formula  system  theory  remark  Bader effective charge of the S being attacked [e]  Bader charge on the leaving S atom [e]
GeS2 glass  reaction S-S + CH3OH → S-OCH3 + H-S of one molecule with one S-S bond, at one 2.06 Å bond picked as typical, with the attacked S bonded to 1 S and 1 Ge, and the leaving S to 2 S at an angle of 107° to the bond, before the molecule comes  r2SCAN+rVV10  a learned potential made the glass  -0.35  0.02